Computed values

When polar orthorhombic (Pca21) Hf0.5Zr0.5O2 with Ta on 12.5% of the cation sites and N on 6.25% of the anion sites (stress-free, one quasi-random Hf14Zr14Ta4O60N4 cell) is calculated with DFT-PBEsol (remark: not checked against measurements), the BH is 220 GPa and the shear modulus G (VRH) is 110 GPa.
When a H interstitial defect next to a Si-on-Hf antisite in hafnon (hafnium silicate) (charge 0, spin 1/2, about C1 symmetry, nucleus: Hf with 8 O at 2.07 to 2.27 Å, 6.97 Å from the atom with the most spin) is calculated with r2SCAN on HSE06 geometries (remark: this charge is never the stable one), the atomic spin population (Voronoi partitioning) is 0.001 electrons.